Computed values

We ran r2SCAN on MnMoN2 in P63/mmc and found that its formation energy is -0.65 eV per atom.